Relaxed structures from a DFT study of S on N's site next to a vacancy of Ga in GaN (P63mc)

They can include metastable forms and reference structures, such as a clean host or a free molecule. Learned potentials proposed many of the starting structures, and made any amorphous part.

A periodic cell (Ga149N149S, charge +1, net moment 3 μB), relaxed in DD-r2SCAN (18.4% exact exchange):
299
Lattice="15.8551 0 0 -7.9275 13.7309 0 0 0 15.4707" pbc="T T T"
Ga -0.001 1.823 0
Ga 3.168 1.83 0.003
Ga 6.341 1.837 0.001
Ga 9.513 1.837 0.001
Ga 12.685 1.83 0.003
Ga -1.601 4.537 0.009
Ga 1.6 4.537 0.009
Ga 4.761 4.573 0.001
Ga 7.927 4.577 0.001
Ga 11.093 4.573 0.001
Ga -0.001 7.165 0.015
Ga -3.188 7.314 0.017
Ga 3.186 7.314 0.017
Ga 6.347 7.321 0.001
Ga 9.506 7.321 0.001
Ga -4.8 10.077 0.009
Ga -1.723 10.149 0.015
Ga 1.722 10.149 0.015
Ga 4.798 10.077 0.009
Ga 7.927 10.072 0.003
Ga -6.349 12.819 0
Ga -3.199 12.849 0.009
Ga -0.001 12.834 0.017
Ga 3.198 12.849 0.009
Ga 6.348 12.819 0
N -0.001 1.829 1.943
N 3.169 1.83 1.946
N 6.341 1.831 1.945
N 9.513 1.831 1.945
N 12.685 1.83 1.946
N -1.587 4.571 1.949
N 1.585 4.571 1.949
N 4.756 4.576 1.945
N 7.927 4.577 1.944
N 11.098 4.576 1.945
N -0.001 7.316 1.93
N 6.342 7.324 1.945
N 9.512 7.324 1.945
N -4.763 10.072 1.949
N -1.593 10.073 1.93
N 1.591 10.073 1.93
N 4.761 10.072 1.949
N 7.927 10.071 1.946
N -6.344 12.817 1.943
N -3.176 12.819 1.949
N 3.175 12.819 1.949
N 6.343 12.817 1.943
N -3.174 7.322 1.952
N 3.172 7.322 1.952
N -0.001 12.818 1.952
Ga 1.584 0.915 2.581
Ga 4.755 0.921 2.584
Ga 7.927 0.924 2.582
Ga 11.099 0.921 2.584
Ga 14.27 0.915 2.581
Ga -0.001 3.655 2.583
Ga 3.174 3.658 2.584
Ga 6.343 3.662 2.58
Ga 9.511 3.662 2.58
Ga 12.679 3.658 2.584
Ga -1.594 6.399 2.584
Ga 1.593 6.399 2.584
Ga 4.763 6.404 2.582
Ga 7.927 6.406 2.58
Ga 11.091 6.404 2.582
Ga -3.183 9.151 2.584
Ga -0.001 9.154 2.555
Ga 3.182 9.151 2.584
Ga 6.346 9.152 2.584
Ga 9.507 9.152 2.584
Ga -4.763 11.904 2.583
Ga -1.589 11.912 2.584
Ga 1.588 11.912 2.584
Ga 4.762 11.904 2.583
Ga 7.927 11.901 2.581
N 1.585 0.915 4.524
N 4.756 0.917 4.525
N 7.927 0.918 4.523
N 11.097 0.917 4.525
N 14.269 0.915 4.524
N -0.001 3.66 4.524
N 3.172 3.661 4.525
N 6.342 3.662 4.523
N 9.512 3.662 4.523
N 12.682 3.661 4.525
N -1.585 6.407 4.522
N 1.584 6.407 4.522
N 4.758 6.407 4.523
N 7.927 6.407 4.523
N 11.096 6.407 4.523
N -3.172 9.155 4.522
N -0.001 9.154 4.501
N 3.17 9.155 4.522
N 6.342 9.153 4.525
N 9.512 9.153 4.525
N -4.759 11.901 4.524
N -1.587 11.9 4.522
N 1.586 11.9 4.522
N 4.757 11.901 4.524
N 7.927 11.9 4.524
Ga -0.001 1.829 5.159
Ga 3.169 1.83 5.159
Ga 6.341 1.833 5.158
Ga 9.512 1.833 5.158
Ga 12.684 1.83 5.158
Ga -1.586 4.573 5.156
Ga 1.585 4.573 5.156
Ga 4.757 4.576 5.158
Ga 7.927 4.577 5.157
Ga 11.096 4.576 5.158
Ga -3.175 7.321 5.153
Ga -0.001 7.324 5.151
Ga 3.174 7.321 5.153
Ga 6.343 7.322 5.158
Ga 9.511 7.322 5.158
Ga -4.761 10.071 5.156
Ga -1.585 10.069 5.151
Ga 1.584 10.069 5.151
Ga 4.759 10.071 5.156
Ga 7.927 10.07 5.159
Ga -6.344 12.817 5.159
Ga -3.175 12.818 5.156
Ga -0.001 12.819 5.153
Ga 3.174 12.818 5.156
Ga 6.343 12.817 5.159
N -0.001 1.831 7.102
N 3.17 1.831 7.101
N 6.341 1.831 7.101
N 9.512 1.831 7.101
N 12.684 1.831 7.101
N -1.586 4.575 7.098
N 1.585 4.575 7.098
N 4.756 4.577 7.101
N 7.927 4.577 7.101
N 11.097 4.577 7.101
N -3.174 7.322 7.094
N -0.001 7.324 7.099
N 3.173 7.322 7.094
N 6.342 7.323 7.101
N 9.512 7.323 7.101
N -4.759 10.071 7.098
N -1.586 10.069 7.099
N 1.584 10.069 7.099
N 4.758 10.071 7.098
N 7.927 10.07 7.101
N -6.343 12.816 7.102
N -3.174 12.817 7.098
N -0.001 12.819 7.094
N 3.172 12.817 7.098
N 6.342 12.816 7.102
Ga 1.584 0.915 7.734
Ga 4.756 0.917 7.732
Ga 7.927 0.918 7.733
Ga 11.098 0.917 7.732
Ga 14.269 0.915 7.734
Ga -0.001 3.66 7.733
Ga 3.172 3.661 7.732
Ga 6.342 3.662 7.734
Ga 9.512 3.662 7.734
Ga 12.682 3.661 7.732
Ga -1.592 6.404 7.722
Ga 1.591 6.404 7.722
Ga 4.758 6.406 7.733
Ga 7.927 6.407 7.734
Ga 11.095 6.406 7.733
Ga -3.178 9.151 7.722
Ga -0.001 9.154 7.719
Ga 3.177 9.151 7.722
Ga 6.343 9.153 7.732
Ga 9.511 9.153 7.732
Ga -4.758 11.901 7.733
Ga -1.587 11.907 7.722
Ga 1.585 11.907 7.722
Ga 4.757 11.901 7.733
Ga 7.927 11.901 7.734
N 1.584 0.915 9.678
N 4.756 0.917 9.677
N 7.927 0.916 9.68
N 11.097 0.917 9.677
N 14.269 0.915 9.678
N -0.001 3.663 9.679
N 3.172 3.662 9.677
N 6.342 3.662 9.678
N 9.512 3.662 9.678
N 12.682 3.662 9.677
N -1.593 6.406 9.667
N 1.592 6.406 9.667
N 4.757 6.407 9.68
N 7.927 6.407 9.678
N 11.097 6.407 9.68
N -3.176 9.149 9.667
N 3.175 9.149 9.667
N -0.001 9.154 9.688
N 6.342 9.153 9.677
N 9.512 9.153 9.677
N -4.756 11.899 9.679
N -1.584 11.907 9.667
N 1.583 11.907 9.667
N 4.755 11.899 9.679
N 7.927 11.901 9.678
Ga -0.001 1.83 10.311
Ga 3.169 1.83 10.307
Ga 6.341 1.833 10.309
Ga 9.513 1.833 10.309
Ga 12.684 1.83 10.307
Ga -1.588 4.574 10.307
Ga 1.587 4.574 10.307
Ga 4.757 4.576 10.309
Ga 7.927 4.577 10.31
Ga 11.097 4.576 10.309
Ga -3.175 7.321 10.306
Ga -0.001 7.32 10.262
Ga 3.173 7.321 10.306
Ga 6.343 7.323 10.309
Ga 9.51 7.323 10.309
Ga -4.761 10.069 10.307
Ga -1.589 10.071 10.262
Ga 1.588 10.071 10.262
Ga 4.76 10.069 10.307
Ga 7.927 10.071 10.307
Ga -6.344 12.816 10.311
Ga -3.173 12.819 10.307
Ga -0.001 12.819 10.306
Ga 3.172 12.819 10.307
Ga 6.342 12.816 10.311
N -0.001 7.057 12.178
N -1.817 10.203 12.178
N 1.816 10.203 12.178
N -0.001 1.829 12.256
N 3.167 1.829 12.252
N 6.34 1.834 12.256
N 9.514 1.834 12.256
N 12.686 1.829 12.252
N -1.595 4.559 12.255
N 1.593 4.559 12.255
N 4.758 4.575 12.256
N 7.927 4.577 12.256
N 11.096 4.575 12.256
N -3.18 7.318 12.26
N 3.179 7.318 12.26
N 6.345 7.323 12.256
N 9.509 7.323 12.256
N -4.777 10.071 12.255
N 4.775 10.071 12.255
N 7.927 10.073 12.252
N -6.344 12.817 12.256
N -3.183 12.832 12.255
N -0.001 12.826 12.26
N 3.181 12.832 12.255
N 6.343 12.817 12.256
Ga 1.584 0.915 12.889
Ga 4.751 0.93 12.889
Ga 7.927 0.934 12.892
Ga 11.103 0.93 12.889
Ga 14.27 0.915 12.889
Ga -0.001 3.655 12.89
Ga 3.18 3.65 12.889
Ga 6.344 3.663 12.89
Ga 9.51 3.663 12.89
Ga 12.674 3.65 12.889
Ga -1.64 6.374 12.915
Ga 1.638 6.374 12.915
Ga 4.772 6.399 12.892
Ga 7.927 6.405 12.89
Ga 11.082 6.399 12.892
Ga -3.228 9.125 12.915
Ga 3.226 9.125 12.915
Ga 6.356 9.152 12.889
Ga 9.498 9.152 12.889
Ga -4.763 11.904 12.89
Ga 4.762 11.904 12.89
Ga 7.927 11.902 12.889
Ga -1.589 11.964 12.915
Ga 1.587 11.964 12.915
S -0.001 9.154 14.363
N 1.585 0.916 14.835
N 4.753 0.93 14.834
N 7.927 0.922 14.837
N 11.101 0.93 14.834
N 14.268 0.916 14.835
N -0.001 3.656 14.837
N 3.181 3.652 14.834
N 6.344 3.663 14.835
N 9.51 3.663 14.835
N 12.672 3.652 14.834
N -1.617 6.367 14.848
N 1.616 6.367 14.848
N 4.761 6.405 14.837
N 7.927 6.405 14.835
N 11.092 6.405 14.837
N -3.223 9.148 14.848
N 3.221 9.148 14.848
N 6.356 9.15 14.834
N 9.498 9.15 14.834
N -4.762 11.903 14.837
N -1.606 11.948 14.848
N 1.605 11.948 14.848
N 4.761 11.903 14.837
N 7.927 11.9 14.835

A periodic cell (Ga149N149S, net moment 2 μB), relaxed in DD-r2SCAN (18.4% exact exchange):
299
Lattice="15.8551 0 0 -7.9275 13.7309 0 0 0 15.4707" pbc="T T T"
Ga 0 1.821 0
Ga 12.684 1.824 0
Ga -1.597 4.529 0.005
Ga 1.592 4.556 0.003
Ga -3.16 7.264 0.015
Ga 3.165 7.326 0.01
Ga 6.341 7.324 -0.001
Ga -4.782 10.116 0.009
Ga 4.767 10.075 0.001
Ga 3.18 12.843 0.001
Ga 6.344 12.816 0
Ga -0.012 7.175 0.065
Ga 1.674 10.162 0.062
N 0 1.826 1.945
N 3.166 1.834 1.945
N 6.343 1.834 1.938
N 9.521 1.837 1.945
N 12.687 1.828 1.946
N 1.589 4.566 1.949
N 4.757 4.578 1.945
N 7.93 4.579 1.943
N 11.101 4.573 1.944
N -3.164 7.306 1.948
N 6.345 7.324 1.945
N 9.517 7.324 1.942
N -4.758 10.073 1.943
N 4.766 10.07 1.946
N 7.929 10.071 1.942
N -6.341 12.815 1.942
N -3.178 12.826 1.94
N 0.015 12.825 1.94
N 3.177 12.819 1.948
N 6.344 12.815 1.945
N -1.586 4.565 1.951
N 0.014 7.278 1.99
N 3.174 7.321 1.955
N 1.621 10.076 1.985
N -1.572 10.058 2.222
Ga 1.587 0.914 2.578
Ga 4.755 0.922 2.568
Ga 7.932 0.923 2.567
Ga 11.1 0.918 2.581
Ga 14.271 0.913 2.58
Ga 0.003 3.653 2.584
Ga 3.177 3.656 2.582
Ga 6.344 3.66 2.573
Ga 9.512 3.662 2.578
Ga 12.682 3.653 2.583
Ga -1.588 6.387 2.607
Ga 1.609 6.382 2.607
Ga 4.764 6.404 2.581
Ga 7.929 6.407 2.576
Ga 11.092 6.397 2.579
Ga -3.212 9.124 2.582
Ga 0.061 9.115 2.595
Ga 3.199 9.148 2.602
Ga 6.349 9.154 2.58
Ga 9.508 9.154 2.576
Ga -4.75 11.91 2.576
Ga 1.588 11.919 2.594
Ga 4.76 11.902 2.581
Ga 7.93 11.902 2.577
Ga -1.581 11.955 2.555
N 1.586 0.915 4.522
N 4.757 0.92 4.516
N 7.93 0.92 4.516
N 11.1 0.916 4.525
N 14.27 0.914 4.525
N 0.002 3.659 4.527
N 3.174 3.661 4.526
N 6.343 3.664 4.519
N 9.513 3.663 4.523
N 12.683 3.659 4.526
N -1.586 6.401 4.541
N 1.596 6.399 4.543
N 4.761 6.407 4.525
N 7.929 6.408 4.521
N 11.098 6.405 4.521
N -3.178 9.145 4.528
N 0.018 9.142 4.539
N 3.182 9.15 4.539
N 6.345 9.153 4.524
N 9.512 9.153 4.519
N -4.757 11.9 4.519
N -1.583 11.907 4.517
N 1.59 11.902 4.533
N 4.759 11.899 4.525
N 7.928 11.9 4.521
Ga -1.581 10.071 5.141
Ga -3.172 12.82 5.147
Ga 0.001 1.827 5.159
Ga 3.173 1.829 5.155
Ga 6.343 1.832 5.15
Ga 9.512 1.832 5.155
Ga 12.684 1.828 5.16
Ga -1.585 4.567 5.165
Ga 1.59 4.567 5.167
Ga 4.76 4.575 5.159
Ga 7.927 4.577 5.156
Ga 11.097 4.574 5.159
Ga -3.174 7.316 5.163
Ga 0.006 7.312 5.169
Ga 3.18 7.319 5.17
Ga 6.345 7.323 5.159
Ga 9.512 7.323 5.155
Ga -4.761 10.073 5.154
Ga 1.596 10.072 5.165
Ga 4.765 10.071 5.165
Ga 7.928 10.07 5.156
Ga -6.342 12.816 5.154
Ga 0.002 12.823 5.152
Ga 3.176 12.818 5.161
Ga 6.344 12.815 5.158
N -0.001 1.83 7.102
N 3.169 1.832 7.099
N 6.342 1.833 7.095
N 9.513 1.832 7.099
N 12.684 1.83 7.103
N -1.586 4.571 7.105
N 1.585 4.574 7.108
N 4.756 4.578 7.103
N 7.926 4.578 7.1
N 11.097 4.576 7.101
N -3.174 7.319 7.101
N 0.001 7.319 7.109
N 3.173 7.322 7.11
N 6.342 7.324 7.103
N 9.511 7.323 7.098
N -4.762 10.071 7.094
N -1.587 10.07 7.089
N 1.588 10.07 7.106
N 4.758 10.071 7.106
N 7.925 10.07 7.1
N -6.346 12.817 7.097
N -3.175 12.82 7.088
N 0.002 12.821 7.093
N 3.174 12.817 7.102
N 6.341 12.815 7.102
Ga 1.586 0.915 7.734
Ga 4.756 0.918 7.73
Ga 7.926 0.919 7.732
Ga 11.097 0.917 7.736
Ga 14.269 0.914 7.736
Ga 0 3.658 7.739
Ga 3.173 3.66 7.738
Ga 6.342 3.661 7.736
Ga 9.511 3.661 7.735
Ga 12.681 3.659 7.737
Ga -1.588 6.402 7.731
Ga 1.589 6.404 7.738
Ga 4.759 6.406 7.741
Ga 7.927 6.407 7.736
Ga 11.094 6.406 7.734
Ga -3.176 9.154 7.718
Ga -0.002 9.156 7.727
Ga 3.174 9.154 7.737
Ga 6.342 9.154 7.739
Ga 9.51 9.154 7.731
Ga -4.758 11.904 7.725
Ga -1.588 11.909 7.714
Ga 1.585 11.906 7.729
Ga 4.757 11.902 7.739
Ga 7.927 11.901 7.735
N -1.59 11.917 9.65
N 1.584 0.917 9.677
N 4.754 0.923 9.67
N 7.925 0.92 9.673
N 11.096 0.917 9.679
N 14.268 0.915 9.68
N -0.001 3.661 9.682
N 3.169 3.664 9.681
N 6.34 3.663 9.679
N 9.51 3.663 9.678
N 12.681 3.66 9.68
N -1.59 6.402 9.672
N 1.586 6.407 9.681
N 4.754 6.409 9.685
N 7.925 6.409 9.68
N 11.092 6.406 9.676
N -3.186 9.151 9.658
N -0.007 9.157 9.675
N 3.17 9.154 9.681
N 6.338 9.155 9.683
N 9.504 9.153 9.673
N -4.762 11.904 9.665
N 1.584 11.906 9.67
N 4.754 11.901 9.682
N 7.925 11.901 9.678
Ga -0.001 1.829 10.314
Ga 3.171 1.831 10.313
Ga 6.339 1.83 10.315
Ga 9.508 1.831 10.314
Ga 12.681 1.829 10.312
Ga -1.589 4.572 10.312
Ga 1.584 4.575 10.316
Ga 4.756 4.577 10.316
Ga 7.925 4.577 10.314
Ga 11.094 4.576 10.313
Ga -3.175 7.321 10.297
Ga -0.006 7.316 10.291
Ga 3.169 7.324 10.317
Ga 6.34 7.324 10.316
Ga 9.51 7.324 10.313
Ga -4.768 10.076 10.295
Ga -1.609 10.093 10.263
Ga 1.587 10.079 10.292
Ga 4.754 10.072 10.317
Ga 7.924 10.071 10.313
Ga -6.344 12.817 10.31
Ga -3.176 12.823 10.305
Ga -0.005 12.82 10.309
Ga 3.168 12.818 10.313
Ga 6.34 12.816 10.314
N -3.169 7.318 12.24
N -0.009 7.32 12.242
N -4.771 10.078 12.236
N -1.623 10.101 12.19
N 1.578 10.076 12.245
N -3.188 12.826 12.233
N 0.003 12.818 12.239
N -0.004 1.83 12.257
N 3.165 1.837 12.254
N 6.339 1.832 12.257
N 9.511 1.833 12.255
N 12.683 1.829 12.255
N -1.588 4.572 12.256
N 1.58 4.582 12.261
N 4.753 4.581 12.26
N 7.925 4.58 12.258
N 11.097 4.578 12.256
N 3.163 7.328 12.265
N 6.338 7.325 12.261
N 9.512 7.326 12.258
N 4.747 10.07 12.263
N 7.921 10.071 12.257
N -6.35 12.818 12.253
N 3.17 12.817 12.256
N 6.338 12.815 12.258
Ga -0.043 9.177 12.735
Ga -3.171 9.169 12.824
Ga 1.585 0.917 12.889
Ga 4.752 0.913 12.898
Ga 7.923 0.91 12.899
Ga 11.094 0.918 12.888
Ga 14.267 0.915 12.891
Ga -0.002 3.658 12.891
Ga 3.169 3.662 12.891
Ga 6.34 3.66 12.893
Ga 9.509 3.661 12.89
Ga 12.679 3.657 12.888
Ga -1.592 6.4 12.886
Ga 1.578 6.411 12.891
Ga 4.752 6.41 12.895
Ga 7.926 6.409 12.892
Ga 11.098 6.409 12.886
Ga 3.158 9.159 12.893
Ga 6.337 9.156 12.89
Ga 9.511 9.159 12.887
Ga -4.755 11.909 12.882
Ga -1.599 11.921 12.935
Ga 1.575 11.913 12.891
Ga 4.752 11.904 12.893
Ga 7.926 11.903 12.89
N -3.392 9.017 14.738
N 1.581 0.92 14.834
N 7.946 0.946 14.837
N 11.103 0.929 14.833
N 14.269 0.913 14.836
N 4.732 0.952 14.836
N 12.674 3.647 14.834
N 0.001 3.651 14.839
N 3.169 3.67 14.834
N 6.34 3.671 14.836
N 9.512 3.671 14.834
N -1.597 6.347 14.837
N 1.588 6.392 14.841
N 4.749 6.416 14.841
N 7.927 6.413 14.837
N 11.093 6.395 14.834
N 3.165 9.161 14.844
N 6.34 9.154 14.835
N 9.506 9.158 14.835
N -4.764 11.916 14.828
N 1.607 11.938 14.836
N 4.757 11.903 14.84
N 7.926 11.903 14.836
N -1.598 12.052 14.79
S -0.36 9.316 14.99
Ga -3.143 12.816 15.448
Ga -0.04 12.81 15.448
Ga 3.166 1.839 15.469
Ga 6.34 1.826 15.456
Ga 9.514 1.84 15.468
Ga 4.756 4.579 15.469
Ga 7.926 4.579 15.467
Ga 11.093 4.566 15.469
Ga 9.514 7.326 15.466
Ga 7.922 10.074 15.467
Ga -6.341 12.824 15.466

A periodic cell (Ga149N149S, charge -1, net moment 1 μB), relaxed in DD-r2SCAN (18.4% exact exchange):
299
Lattice="15.8551 0 0 -7.9275 13.7309 0 0 0 15.4707" pbc="T T T"
Ga 0.001 1.823 0.002
Ga 3.169 1.837 0.002
Ga 9.513 1.839 0.001
Ga 12.684 1.826 0.003
Ga -1.596 4.537 0.007
Ga 1.59 4.561 0.006
Ga 4.756 4.578 0
Ga 7.926 4.578 -0.001
Ga 11.095 4.571 0.003
Ga -3.155 7.276 0.029
Ga 3.161 7.329 0.01
Ga 6.341 7.324 0.001
Ga 9.517 7.328 -0.001
Ga -4.77 10.113 0.024
Ga 4.764 10.074 0.003
Ga 7.926 10.073 0.001
Ga -6.335 12.821 -0.001
Ga 3.177 12.84 0.002
Ga 6.345 12.815 0.002
Ga -0.015 7.193 0.066
Ga 1.661 10.158 0.063
N 0 1.827 1.947
N 3.167 1.834 1.948
N 6.342 1.834 1.939
N 9.518 1.836 1.947
N 12.686 1.828 1.948
N 4.757 4.578 1.946
N 7.928 4.579 1.945
N 11.099 4.574 1.947
N 6.343 7.324 1.946
N 9.514 7.323 1.945
N -4.761 10.07 1.95
N 4.762 10.068 1.947
N 7.928 10.069 1.945
N -6.342 12.815 1.944
N -3.175 12.823 1.941
N 0.007 12.821 1.941
N 3.175 12.819 1.948
N 6.343 12.814 1.947
N -1.587 4.566 1.952
N 1.589 4.57 1.95
N -3.169 7.308 1.954
N 0.011 7.286 1.987
N 3.172 7.322 1.953
N 1.611 10.074 1.982
N -1.586 10.055 2.154
Ga -1.585 11.861 2.539
Ga 1.589 0.913 2.578
Ga 4.76 0.908 2.568
Ga 7.925 0.908 2.566
Ga 11.096 0.917 2.58
Ga 14.27 0.913 2.581
Ga 0.002 3.657 2.583
Ga 3.175 3.656 2.582
Ga 6.343 3.657 2.573
Ga 9.512 3.661 2.579
Ga 12.681 3.657 2.583
Ga -1.589 6.4 2.603
Ga 1.596 6.396 2.604
Ga 4.76 6.406 2.58
Ga 7.93 6.408 2.578
Ga 11.099 6.407 2.582
Ga -3.141 9.168 2.572
Ga -0.026 9.163 2.577
Ga 3.179 9.152 2.598
Ga 6.346 9.154 2.58
Ga 9.518 9.156 2.579
Ga -4.741 11.903 2.575
Ga 1.575 11.912 2.589
Ga 4.756 11.901 2.579
Ga 7.932 11.9 2.577
N 1.584 0.916 4.524
N 4.754 0.924 4.518
N 7.931 0.924 4.517
N 11.1 0.917 4.525
N 14.269 0.915 4.526
N 0.001 3.658 4.528
N 3.173 3.662 4.526
N 6.342 3.664 4.521
N 9.512 3.663 4.524
N 12.683 3.658 4.527
N -1.588 6.4 4.541
N 1.596 6.397 4.542
N 4.76 6.406 4.526
N 7.926 6.407 4.523
N 11.092 6.4 4.525
N -3.201 9.134 4.549
N 3.184 9.15 4.538
N 6.343 9.153 4.525
N 9.504 9.152 4.523
N -4.76 11.901 4.522
N -1.585 11.929 4.535
N 1.589 11.903 4.533
N 4.759 11.9 4.525
N 7.926 11.9 4.523
N 0.031 9.134 4.551
Ga 6.342 1.83 5.148
Ga -1.586 10.071 5.084
Ga -3.167 12.819 5.145
Ga -0.006 12.821 5.148
Ga 0.001 1.828 5.158
Ga 3.173 1.829 5.154
Ga 9.511 1.831 5.153
Ga 12.683 1.829 5.159
Ga -1.586 4.571 5.162
Ga 1.588 4.569 5.164
Ga 4.759 4.575 5.157
Ga 7.926 4.577 5.156
Ga 11.096 4.574 5.158
Ga -3.179 7.321 5.162
Ga 0.006 7.32 5.164
Ga 3.176 7.321 5.165
Ga 6.343 7.323 5.158
Ga 9.512 7.323 5.155
Ga -4.76 10.068 5.154
Ga 1.589 10.067 5.159
Ga 4.762 10.071 5.161
Ga 7.927 10.07 5.156
Ga -6.34 12.814 5.152
Ga 3.171 12.816 5.156
Ga 6.343 12.815 5.157
N -0.001 1.83 7.103
N 3.168 1.833 7.099
N 6.341 1.835 7.095
N 9.514 1.834 7.099
N 12.684 1.83 7.104
N -1.586 4.568 7.104
N 1.585 4.572 7.107
N 4.756 4.578 7.104
N 7.926 4.578 7.102
N 11.097 4.574 7.103
N -3.176 7.312 7.105
N 0.001 7.314 7.11
N 3.174 7.321 7.107
N 6.341 7.324 7.104
N 9.51 7.322 7.101
N -4.769 10.073 7.099
N -1.588 10.07 7.071
N 1.593 10.072 7.106
N 4.76 10.071 7.105
N 7.924 10.07 7.102
N -6.348 12.819 7.097
N -3.181 12.824 7.092
N 0.006 12.825 7.095
N 3.177 12.819 7.1
N 6.341 12.816 7.102
Ga 1.586 0.915 7.734
Ga 4.756 0.918 7.728
Ga 7.926 0.918 7.73
Ga 11.096 0.917 7.734
Ga 14.269 0.915 7.736
Ga 0 3.658 7.738
Ga 3.172 3.66 7.738
Ga 6.342 3.66 7.736
Ga 9.511 3.661 7.736
Ga 12.681 3.66 7.736
Ga -1.589 6.402 7.727
Ga 1.588 6.405 7.733
Ga 4.758 6.407 7.74
Ga 7.927 6.408 7.737
Ga 11.094 6.406 7.734
Ga -3.172 9.157 7.702
Ga -0.007 9.159 7.708
Ga 3.173 9.154 7.733
Ga 6.342 9.155 7.739
Ga 9.51 9.154 7.732
Ga -4.759 11.904 7.724
Ga -1.588 11.903 7.696
Ga 1.585 11.906 7.723
Ga 4.756 11.902 7.737
Ga 7.927 11.901 7.735
N -3.185 9.151 9.648
N -1.589 11.919 9.639
N 1.584 0.917 9.678
N 4.754 0.925 9.669
N 7.926 0.924 9.671
N 11.097 0.918 9.679
N 14.268 0.915 9.681
N -0.001 3.66 9.682
N 3.17 3.663 9.682
N 6.34 3.664 9.68
N 9.511 3.663 9.68
N 12.681 3.66 9.681
N -1.591 6.399 9.668
N 1.59 6.404 9.676
N 4.755 6.409 9.685
N 7.925 6.409 9.682
N 11.092 6.405 9.678
N -0.003 9.156 9.662
N 3.175 9.152 9.676
N 6.339 9.154 9.684
N 9.504 9.152 9.675
N -4.764 11.905 9.664
N 1.589 11.908 9.663
N 4.756 11.901 9.681
N 7.925 11.901 9.679
Ga 0 1.829 10.315
Ga 3.172 1.83 10.315
Ga 6.34 1.829 10.316
Ga 9.508 1.831 10.315
Ga 12.682 1.83 10.314
Ga -1.588 4.574 10.313
Ga 1.585 4.576 10.316
Ga 4.756 4.577 10.317
Ga 7.925 4.577 10.316
Ga 11.095 4.577 10.315
Ga -3.173 7.323 10.292
Ga -0.004 7.316 10.279
Ga 3.169 7.325 10.316
Ga 6.341 7.324 10.317
Ga 9.511 7.325 10.315
Ga -4.764 10.075 10.291
Ga -1.606 10.092 10.25
Ga 1.589 10.08 10.279
Ga 4.755 10.071 10.317
Ga 7.926 10.071 10.315
Ga -6.342 12.817 10.312
Ga -3.174 12.821 10.297
Ga -0.004 12.819 10.298
Ga 3.168 12.818 10.313
Ga 6.341 12.815 10.316
N -3.167 7.319 12.235
N -0.006 7.312 12.224
N -4.768 10.077 12.231
N -1.616 10.1 12.173
N 1.589 10.08 12.225
N -3.19 12.826 12.222
N 0.01 12.82 12.225
N -0.002 1.83 12.259
N 3.167 1.836 12.256
N 6.34 1.831 12.258
N 9.512 1.834 12.256
N 12.684 1.83 12.257
N -1.587 4.572 12.257
N 1.582 4.58 12.26
N 4.754 4.581 12.261
N 7.926 4.58 12.259
N 11.098 4.579 12.258
N 3.165 7.327 12.264
N 6.339 7.325 12.262
N 9.514 7.326 12.26
N 4.75 10.07 12.262
N 7.924 10.071 12.259
N -6.348 12.818 12.255
N 3.173 12.818 12.255
N 6.34 12.815 12.26
Ga -0.029 9.172 12.723
Ga -3.161 9.172 12.821
Ga 1.588 0.916 12.892
Ga 4.755 0.907 12.902
Ga 7.924 0.905 12.902
Ga 11.094 0.918 12.891
Ga 14.268 0.915 12.893
Ga -0.001 3.659 12.893
Ga 3.17 3.661 12.894
Ga 6.341 3.657 12.895
Ga 9.511 3.661 12.893
Ga 12.68 3.659 12.891
Ga -1.589 6.405 12.885
Ga 1.577 6.413 12.891
Ga 4.752 6.41 12.897
Ga 7.928 6.409 12.895
Ga 11.104 6.412 12.89
Ga 3.157 9.161 12.892
Ga 6.339 9.156 12.893
Ga 9.517 9.161 12.891
Ga -4.75 11.907 12.883
Ga -1.594 11.923 12.917
Ga 1.576 11.91 12.887
Ga 4.753 11.903 12.895
Ga 7.928 11.902 12.894
N -3.395 9.016 14.729
N 1.581 0.919 14.836
N 7.949 0.947 14.838
N 11.104 0.929 14.834
N 14.269 0.914 14.838
N 4.731 0.951 14.837
N 12.675 3.648 14.836
N 0.001 3.652 14.839
N 3.168 3.67 14.836
N 6.34 3.671 14.837
N 9.514 3.672 14.836
N -1.597 6.351 14.834
N 1.586 6.393 14.839
N 4.749 6.416 14.841
N 7.927 6.413 14.839
N 11.096 6.398 14.836
N 3.166 9.163 14.841
N 6.341 9.155 14.837
N 9.508 9.16 14.837
N -4.762 11.913 14.827
N 1.609 11.938 14.83
N 4.759 11.904 14.84
N 7.928 11.903 14.838
N -1.594 12.081 14.757
S -0.348 9.317 14.939
Ga 6.34 1.821 15.458
Ga -3.134 12.806 15.457
Ga -0.043 12.801 15.456
